formula & space group & system & theory & result & experiment \\
\hline
C₆H₇BrO₄ & #4 & - & r²SCAN+rVV10 & energy offset between the first and second valence bands 0.00 eV & - \\
C₁₀H₈Cl₄O₆Pb & #15 & - & r²SCAN+rVV10 & electron effective mass m_n* (density of states) 4.1 m0; effective density of states in the conduction band at 300 K 2.1e+20 cm^-3; energy separation to the next conduction band 0.00 eV; effective hole mass 5.8 m0; effective hole mass for density of states calculations 8.2 m0; N_v at 300 K 5.9e+20 cm^-3 & - \\
Ac2AsH3 & C2/m & - & r2SCAN & m_h* (15° from a) 0.66 m0; m*_h,b 1.3 m0; hole effective mass at 15° from the c* axis 1.8 m0 & - \\
Ga₂AuRh₄Cr & #123 & - & r2SCAN & electric field gradient V_zz at Cr -1.23 ×10²¹ V/m²; η_Q(Cr) 0.00; Cr NQCC (absolute value) 4.46 MHz; Cr NQR frequency ν_NQR (highest line) 2.23 MHz; electric field gradient V_zz at Rh -5.44 ×10²¹ V/m²; η_Q(Rh) 0.18 & - \\
C₁₁H₁₀BrN₃O & #2 & - & r²SCAN+rVV10 & m_h* (27° from a) 12 m0; hole effective mass m_h* at 21° to the [11−1] axis 30 m0 & - \\
KSrNpO4 & I4mm & - & r2SCAN & effective mass of electrons 3.80 m0 & - \\
TiCl₂F & #71 & - & r²SCAN+U+rVV10 & effective hole mass for density of states calculations 8.2 m0; N_v at 300 K 5.9e+20 cm^-3; VB1–VB2 splitting in the spin channel of the VBM 1.73 eV & - \\
NiYF₆ & #2 & - & r²SCAN+U & average spin moment per Ni atom including induced moments 1 μB & - \\
TiMgCsBr₆ & #5 & - & r²SCAN+U+rVV10 & E_above_hull 51 meV/atom; ρ 3.52 g cm⁻³ & - \\
rhombohedral Bi₂Te₃ & - & - & HSE06 & calculated smallest direct gap 0.86 eV; calculated SOC-corrected band gap 0.09 eV; calculated minimum vertical band gap in the presence of SOC 0.19 eV & smallest direct gap 0.18 eV, band gap 0.13 eV (tetradymite-type, 300 K) \\
Np₂URb₃Se₆ & #12 & - & r²SCAN+rVV10 & heat of formation -1.7 eV per atom & - \\
UScLiSe₄ & #74 & - & r²SCAN+rVV10 & calculated E_gap 0.5 eV & - \\
BiAgSr₂S₄ & #10 & - & r²SCAN+rVV10 & electric field gradient V_zz at Ag 2.84 ×10²¹ V/m²; η_Q(Ag) 0.20; electric field gradient V_zz at Bi -20.0 ×10²¹ V/m²; η_Q(Bi) 0.06; Bi NQCC (absolute value) 204 MHz; Bi NQR frequency ν_NQR (highest line) 34.0 MHz & - \\
CsTl2CeBr6 & P21/c & - & r²SCAN+U & number of 4f electrons per cerium atom in filled states 1.2; DOS-weighted average of E − E_VBM over occupied Ce 4f states -0.17 eV; number of 4p electrons per bromine atom in filled states 5.4; DOS-weighted average of E − E_VBM over occupied Br 4p states -2.24 eV & - \\
CrP₃O₉ & #9 & - & r²SCAN+U shifted to the HSE06 gap & photon energy at which the direct absorption coefficient reaches 1 μm⁻¹ 5.38 eV; calculated energy difference ΔE (absorption onset minus band gap) 0.18 eV; photon energy at which the direct absorption coefficient reaches 10 μm⁻¹ 6.49 eV; α_dir(589 nm) 0.00 per μm; limiting efficiency of a 0.5-micrometre-thick solar cell based on the direct absorption spectrum 0.0 % & - \\
BaThP₂O₈ & #15 & - & r2SCAN & number of 3p electrons per phosphorus atom in filled states 1.0; DOS-weighted average of E − E_VBM over occupied P 3p states -4.72 eV; number of 2p electrons per oxygen atom in filled states 5.0; DOS-weighted average of E − E_VBM over occupied O 2p states -2.34 eV & - \\
TiPdAuAl & F-43m & - & r2SCAN & shear modulus 26.1 GPa; elastic modulus (E) 74.5 GPa; Poisson's ratio 0.42; ρ 10 g cm⁻³; modulus of hydrostatic compression 165 GPa; Ranganathan–Ostoja-Starzewski anisotropy index 13 & - \\
BaMg2F7 & Cmmm & - & HSE06 & calculated smallest direct gap 1.85 eV & - \\
SnCs₂GeBr₆ & #225 & - & r²SCAN+rVV10 & effective mass of electrons 0.24 m0 & - \\
TiYAsO & #129 & - & r2SCAN & electric field gradient V_zz at Y 6.28 ×10²¹ V/m²; η_Q(Y) 0.00; electric field gradient V_zz at Ti 5.23 ×10²¹ V/m²; η_Q(Ti) 0.00; Ti NQCC (absolute value) 31.2 MHz; Ti NQR frequency ν_NQR (highest line) 6.69 MHz & - \\
PuNa₂KO₅ & #71 & - & r²SCAN+U & max. atomic-sphere spin moment m_s 1.11 μB & - \\
ScBaSb & #129 & - & r²SCAN+rVV10 & real part of the dielectric function at 633 nm 5.6; imaginary permittivity ε″ at 633 nm 6.3 & - \\
YZr3Fe8 & R3m & - & r2SCAN & N_4d(E_F) of Y in states/(eV·Y atom) 0.29; N_4d(E_F) of Zr in states/(eV·Zr atom) 0.48; N_3d(E_F) of Fe in states/(eV·Fe atom) 0.39 & - \\
Ni₅LaB₂ & #71 & - & r2SCAN & electronic density of states at the Fermi level N(E_F) 0.42 per eV per atom & - \\
Tl₂SiSe₃ & #2 & - & r²SCAN+rVV10 & C44 8.9 GPa; C55 11.4 GPa; C66 11.5 GPa; C14 -2.0 GPa; C15 -7.2 GPa; C16 5.5 GPa & - \\
Ga₄Rh₅Y₂ & #69 & - & r2SCAN & electronic density of states at the Fermi level N(E_F) 0.46 per eV per atom & - \\
19H-SiC & - & - & GW (G0W0@r²SCAN) & calculated smallest direct gap 4.48 eV; quasiparticle renormalization factor Z at the VBM 0.80; Z_CBM 0.83 & SiC (cubic, F-43m): smallest direct gap 6.0 eV (300 K) \\
Pt6Zn5Si & Immm & - & r2SCAN & absorptive part of the interband relative permittivity at 0.5 eV 27; absorptive part of the interband relative permittivity at 0.75 eV 22; absorptive part of the interband relative permittivity at 1 eV 38; absorptive part of the interband relative permittivity at 1.25 eV 25; absorptive part of the interband relative permittivity at 1.5 eV 17; absorptive part of the interband relative permittivity at 2 eV 12 & - \\
AuMg₂₃Y₆ & #225 & 197Au Mössbauer spectrum & r2SCAN & electric quadrupole splitting at the gold nucleus 0.00 mm/s & - \\
SrLaCuTeSe2 & Cmcm & - & r²SCAN+rVV10 & minimum Cu–Se interatomic distance 2.46 Å; minimum Cu–Te interatomic distance 2.66 Å; minimum La–Se interatomic distance 2.99 Å; minimum Sr–Se interatomic distance 3.15 Å & - \\
InAu₄Cu₈ & #25 & - & r2SCAN & absorptive part of the interband relative permittivity at 0.5 eV 128; absorptive part of the interband relative permittivity at 0.75 eV 51; absorptive part of the interband relative permittivity at 1 eV 23; absorptive part of the interband relative permittivity at 1.25 eV 14; absorptive part of the interband relative permittivity at 1.5 eV 12; absorptive part of the interband relative permittivity at 2 eV 13 & - \\
NiCoTe₂O₆ & #5 & - & HSE06 & calculated E_gap 3.7 eV & - \\